DFT results

alpha-alumina (space group R-3c, No. 167), rhodium interstitial (Rh_i), charge 0, spin 1/2, about C1 symmetry, nucleus: O with 3 Al at 1.82 to 1.93 Å and 1 Rh at 2.03 Å, 2.03 Å from the atom with the most spin
functional: PBEsol on HSE06 geometries
isotropic hyperfine parameter a for ¹⁷O: -26.2 MHz
¹⁷O dipolar hyperfine coupling T (A∥ = a_iso + 2T): -10.7 MHz
oxygen-17 quadrupole coupling constant (QCC): -2.94 MHz
Voronoi atomic spin population ρ: 0.059 electrons

HfO2 (space group Pca21), Ta on Hf's site next to interstitial H, charge -3, spin 1/2, about C1 symmetry, nucleus: O with 3 Hf at 2.10 to 2.24 Å and 1 Ta at 2.33 Å, 2.33 Å from the atom with the most spin
functional: DD-PBE0 on HSE06 geometries
remark: the electron may be partly the host's own
isotropic hyperfine parameter a for ¹⁷O: -9.47 MHz
¹⁷O dipolar hyperfine coupling T (A∥ = a_iso + 2T): -3.28 MHz
Voronoi atomic spin population ρ: 0.038 electrons

monoclinic zirconia, zirconium-site beryllium (Be_Zr), charge -1, spin 1/2, about C1 symmetry, nucleus: O with 3 Zr at 2.12 to 2.27 Å and 1 O at 2.19 Å, with the most spin
functional: PBEsol on HSE06 geometries
remark: this charge is never the stable one
isotropic hyperfine parameter a for ¹⁷O: -20.1 MHz
¹⁷O dipolar hyperfine coupling T (A∥ = a_iso + 2T): -81.3 MHz
oxygen-17 quadrupole coupling constant (QCC): -7.90 MHz
Voronoi atomic spin population ρ: 0.533 electrons

HZO (space group Pc, No. 7), pair made of hafnium-site silicon and a native oxygen interstitial (Si_Hf–O_i), polar orthorhombic phase, Hf and Zr in alternate (001) planes, charge +1, spin 1/2, about C1 symmetry, nucleus: O with 2 Zr at 2.11 to 2.29 Å and 2 Hf at 2.16 to 2.27 Å, 3.51 Å from the atom with the most spin
functional: HSE06
remark: this charge is never the stable one
isotropic hyperfine parameter a for ¹⁷O: -6.97 MHz
¹⁷O dipolar hyperfine coupling T (A∥ = a_iso + 2T): -4.44 MHz
oxygen-17 quadrupole coupling constant (QCC): -1.45 MHz
quadrupole asymmetry parameter: 0.41
Voronoi atomic spin population ρ: 0.024 electrons
spin-up minus spin-down s occupation in the atom's PAW sphere: 0.001 electrons

β-Ga2O3 (space group C2/m), Ti on Ga's site, charge 0, spin 1/2, on the Ga site with 6 O at a mean 2.00 Å, about Cs symmetry, nucleus: O with 3 Ga at 1.86 to 2.05 Å and 1 Ti at 2.14 Å, 2.14 Å from the atom with the most spin, mean of 2 alike
functional: DD-PBE0 on HSE06 geometries
isotropic hyperfine parameter a for ¹⁷O: 1.80 MHz
¹⁷O dipolar hyperfine coupling T (A∥ = a_iso + 2T): -1.18 MHz
oxygen-17 quadrupole coupling constant (QCC): -2.88 MHz
Voronoi atomic spin population ρ: 0.016 electrons

zircon-type hafnium silicate, pair made of oxygen-site fluorine and oxygen-site nitrogen (F_O–N_O), charge -1, spin 1/2, about Cs symmetry, nucleus: O with 1 Si at 1.66 Å and 2 Hf at 2.14 Å, 2.7 Å from the atom with the most spin
functional: HSE06
remark: this charge is never the stable one
isotropic hyperfine parameter a for ¹⁷O: -81.8 MHz
¹⁷O dipolar hyperfine coupling T (A∥ = a_iso + 2T): -11.0 MHz
oxygen-17 quadrupole coupling constant (QCC): -2.60 MHz
quadrupole asymmetry parameter: 0.89
Voronoi atomic spin population ρ: 0.085 electrons
spin-up minus spin-down s occupation in the atom's PAW sphere: 0.009 electrons

cubic yttrium oxide, pair made of yttrium-site germanium and yttrium-site zirconium (Ge_Y–Zr_Y), charge +1, spin 1/2, on the Y site with 6 O at a mean 2.28 Å and the Y site with 6 O at a mean 2.28 Å, about C1 symmetry, nucleus: O with 1 Ge at 1.90 Å and 3 Y at 2.37 to 2.52 Å, 1.9 Å from the atom with the most spin
functional: HSE06
remark: this charge is never the stable one
isotropic hyperfine parameter a for ¹⁷O: -83.8 MHz
¹⁷O dipolar hyperfine coupling T (A∥ = a_iso + 2T): -19.7 MHz
oxygen-17 quadrupole coupling constant (QCC): -4.76 MHz
quadrupole asymmetry parameter: 0.32
Voronoi atomic spin population ρ: 0.123 electrons
spin-up minus spin-down s occupation in the atom's PAW sphere: 0.010 electrons

periclase (magnesium oxide), pair made of magnesium-site lithium and magnesium-site lithium (Li_Mg–Li_Mg), charge 0, spin 1, about D2h symmetry, nucleus: O with 5 Mg at 2.07 to 2.10 Å and 1 Li at 2.12 Å, 3.04 Å from the atom with the most spin, mean of 4 alike
functional: HSE06
remark: HSE06, which gave the structure, may spread the hole too far
isotropic hyperfine parameter a for ¹⁷O: -2.84 MHz
¹⁷O dipolar hyperfine coupling T (A∥ = a_iso + 2T): -3.69 MHz
oxygen-17 quadrupole coupling constant (QCC): -0.76 MHz
quadrupole asymmetry parameter: 0.29
Voronoi atomic spin population ρ: 0.052 electrons
spin-up minus spin-down s occupation in the atom's PAW sphere: 0.001 electrons